Simulation summary

CoNiCu (Imm2, orthorhombic) | HSE06 (remark: doubtful: it relaxed to a cell whose proportions differ from the given one's by over 8%) | average DOS within approximately ±0.2 eV of the Fermi level: 0.321 states/eV per atom | spin polarization ratio near the Fermi energy: -32.92 % | largest atomic spin magnetic moment: 2.259 μB
MgPt2Si (I4/mmm) | GGA-PBEsol | basal-plane ρλ: 11.26 10⁻¹⁶ Ω m² | ρ_0λ along c: 5.975 10⁻¹⁶ Ω m²
ScGa3Se2Te4 (R3m, rhombohedral) | r2SCAN+rVV10 | cell volume per atom: 26 Å3/atom
CuIn2PSe2 (I-4m2, tetragonal), at p = 4 GPa | WC | calculated electronic band gap: 0.0 eV
TaZrCN (P6_3mc, hexagonal), in the unit cell of TaNbCN | r2SCAN+SOC | average DOS within approximately ±0.2 eV of the Fermi level: 0.230 states/eV per atom
ZrNb3S8 (P-3m1, trigonal) | r²SCAN (remark: doubtful: it includes the strain energy of another functional's geometry) | ΔH_f: -1.3 eV atom⁻¹
Zr6CSb (R-3, rhombohedral), in the unit cell of Ti6CSb | optB88-vdW | average DOS within approximately ±0.2 eV of the Fermi level: 0.782 states/eV per atom
HfAlC2 (P4/mmm) | r2SCAN-L | ΔH_f: -0.2 eV atom⁻¹